{"formula": "Mn2CrCl6", "sg": "Pnnm", "xc": "r2SCAN+U", "density [g/cm³]": 3.04}
{"formula": "TmOI", "sg": "P4/nmm, No. 129", "xc": "PBE", "remark": "4f levels left out", "computed least direct gap [eV]": 3.74}
{"formula": "ZnCr3Sb3Te", "sg": "P3m1, No. 156", "xc": "r2SCAN", "largest atomic moment [μB]": 3.48, "magnetisation [T]": 0.00, "size of the spin polarisation at Fermi level [%]": 0.0, "lead of parallel spins over the best other order [meV per magnetic atom]": -50.4}
{"formula": "MoTiBa2O6", "sg": "P4/mmm, No. 123", "xc": "r2SCAN", "density [g/cm³]": 6.54, "energy above competing phases [meV/atom]": 5, "cohesive energy [eV/atom]": 6.16, "states at Fermi level [per eV per atom]": 0.20}
{"formula": "SnSrBa", "sg": "Pnma, No. 62", "xc": "PBE", "density [g/cm³]": 4.55, "cohesive energy [eV/atom]": 2.87, "states at Fermi level [per eV per atom]": 0.01}
{"formula": "Rh7Sc4Ge6", "sg": "Im-3m, No. 229", "xc": "r2SCAN", "magnetic moment [μB per atom]": 0.0}
{"formula": "TiZrPb2O6", "sg": "R3m, No. 160", "xc": "vdW-DF-cx", "formation energy [eV per atom]": -2.5}
{"formula": "Cd3Mg2Li5P5", "sg": "I-4m2, No. 119", "xc": "HSE06", "computed band gap [eV]": 2.0}
{"formula": "CrCs2O4", "sg": "Cmcm, No. 63", "xc": "r2SCAN", "magnetic moment [μB per atom]": 0.0}
{"formula": "AuScO2", "sg": "P63/mmc", "xc": "HSE06", "formation energy [eV per atom]": -2.3}
{"formula": "V4CN3", "sg": "Pm-3m, No. 221", "xc": "r2SCAN", "density [g/cm³]": 6.00, "energy above competing phases [meV/atom]": 131, "cohesive energy [eV/atom]": 6.12, "states at Fermi level [per eV per atom]": 0.59}
{"formula": "LaSeS", "sg": "P21/c", "xc": "HSE06", "computed band gap [eV]": 1.6}
{"formula": "chrisstanleyite (Pd3Ag2Se4)", "case": "share: 35", "xc": "HSE06 with 35% exact exchange", "band gap by HSE06 with 35% exact exchange [eV]": 0.39}
{"formula": "SrPbP2Se6", "sg": "P21", "xc": "r2SCAN+rVV10", "formation energy [eV per atom]": -0.8}
{"formula": "VTaGdO6", "sg": "P2_1, No. 4", "xc": "r2SCAN", "volume [Å³ per atom]": 12}
{"formula": "Re3CaNaO12", "sg": "P6_3/m, No. 176", "xc": "HSE06", "computed band gap [eV]": 5.9}